Calculated properties

KNH2SO3 (Pbcm) by r²SCAN => root-mean-square displacement of K along one axis at 0 K 0.064 angstrom, root-mean-square displacement of N along one axis at 0 K 0.072 angstrom, root-mean-square displacement of H along one axis at 0 K 0.144 angstrom, root-mean-square displacement of S along one axis at 0 K 0.051 angstrom, root-mean-square displacement of O along one axis at 0 K 0.074 angstrom
grossular garnet Ca3Al2Si3O12 by r²SCAN => root-mean-square displacement of Ca along one axis at 0 K 0.044 angstrom, root-mean-square displacement of Al along one axis at 0 K 0.043 angstrom, root-mean-square displacement of Si along one axis at 0 K 0.038 angstrom, root-mean-square displacement of O along one axis at 0 K 0.050 angstrom
MgZnMnO4 (Imma) by r2SCAN+U => root-mean-square displacement of Mg along one axis at 0 K 0.047 angstrom, root-mean-square displacement of Zn along one axis at 0 K 0.040 angstrom, root-mean-square displacement of Mn along one axis at 0 K 0.034 angstrom, root-mean-square displacement of O along one axis at 0 K 0.050 angstrom
FeTeS (Pmn2_1) by r²SCAN => root-mean-square displacement of Fe along one axis at 0 K 0.037 angstrom, root-mean-square displacement of Te along one axis at 0 K 0.031 angstrom, root-mean-square displacement of S along one axis at 0 K 0.044 angstrom
alpha-Bi2Mo3O12 by r²SCAN => root-mean-square displacement of Bi along one axis at 0 K 0.033 angstrom, root-mean-square displacement of Mo along one axis at 0 K 0.037 angstrom, root-mean-square displacement of O along one axis at 0 K 0.063 angstrom
γ0-Li2ZnSiO4 by r²SCAN => root-mean-square displacement of Li along one axis at 0 K 0.080 angstrom, root-mean-square displacement of Zn along one axis at 0 K 0.042 angstrom, root-mean-square displacement of Si along one axis at 0 K 0.041 angstrom, root-mean-square displacement of O along one axis at 0 K 0.055 angstrom
K2MnTe2 (Ibam) by r2SCAN+rVV10 => root-mean-square displacement of K along one axis at 0 K 0.068 angstrom, root-mean-square displacement of Mn along one axis at 0 K 0.051 angstrom, root-mean-square displacement of Te along one axis at 0 K 0.047 angstrom
ScNiGa2 (Cmcm) by r²SCAN => root-mean-square displacement of Sc along one axis at 0 K 0.046 angstrom, root-mean-square displacement of Ni along one axis at 0 K 0.042 angstrom, root-mean-square displacement of Ga along one axis at 0 K 0.041 angstrom